| Formula | Symmetry | Method | Shortest distance between two atoms [Å] |
|---|---|---|---|
| intermetallic Fe₂Co₃Ni₂ | C2/m | DFT (r2SCAN) | 2.387 |
| intermetallic V₆Mo | C2/m | DFT (r2SCAN) | 2.540 |
| intermetallic AlCu | P2₁/m | DFT (r2SCAN) | 2.455 |
| beryllium thallium chloride (BeTlCl₃) | C2/m | hybrid DFT (HSE06) | 1.978 |
| La3Ni4Ga2 | C2/m | DFT (r2SCAN) | 2.429 |
| CaHOAt | C2/m | hybrid DFT (HSE06) | 0.968 |
| intermetallic Sr₂In₂Al | C2/m | DFT (r2SCAN) | 2.842 |
| rubidium magnesium zinc selenide (Rb₂MgZn₂Se₄) | C2/m | hybrid DFT (HSE06) | 2.412 |